Simulation summary

wolframite indium orthotantalate in P2/c, shear strain of +4.5% between the [100] and [010] directions by DFT-r2SCAN => mean nearest-neighbour distance 1.956 angstrom, shortest In nearest-neighbour distance 2.104 angstrom, maximum first-shell In–neighbour separation r$_{max}$ 2.301 angstrom
elemental silicon-III, +3% axial strain along [001] at fixed cross-section by DFT-r2SCAN => mean nearest-neighbour distance 2.325 angstrom, shortest Si nearest-neighbour distance 2.325 angstrom, maximum first-shell Si–neighbour separation r$_{max}$ 2.436 angstrom
HfSiO4 in I41/amd, +3% shear strain between [110] and [001] by DFT-r2SCAN => mean nearest-neighbour distance 1.701 angstrom, shortest O nearest-neighbour distance 1.619 angstrom, maximum first-shell O–neighbour separation r$_{max}$ 1.628 angstrom
Cs2 O6 Os1 Sr1 in Fm$\bar{3}$m, at the lattice parameters of Rb$_{2}$SrOsO$_{6}$ by DFT-r2SCAN => mean nearest-neighbour distance 2.153 angstrom, ⟨d$_{NN}$⟩ (Cs site, 12-fold coordination) 3.068 angstrom